First-principles data

Task: estimate the PBEsol result for tetragonal O6 Pb2 Sn1 Ti1 in I4mm, no. 107 (-0.8% equibiaxial strain in (001)).
Answer: electron effective mass m* 0.32 m_e